DFT results

When the reaction Al(acac)Cl* → Al(acac)* + Cl* on Al-terminated Ni2Al3(10-11) (acac: acetylacetonate) is calculated with rev-vdW-DF2 (remark: the saddle has no imaginary mode on a rigid slab), the stretched Al-Cl bond length in the TS geometry (bond breaking) is 2.56 Å, the transition-state net Bader charge of the adsorbate is -2.17 e and the ΔZPE‡ (forward) is -0.03 eV.